{"formula": "otherwise hydrogen-terminated Si(001) 2x1 surface", "case": "reaction SiH3* + H* → SiH2* + H2(g) (elimination from an adsorbed fragment; the group's H leaves with the other site's H, and its Si atom bonds to that site) at neighbouring atoms of two dimers in one row (Si-SiH3 and Si-H), periodic surface cell, 2.36 nm²", "xc": "r²SCAN+rVV10", "Si-Si internuclear distance across the new bond in the optimized product structure [Å]": 2.41}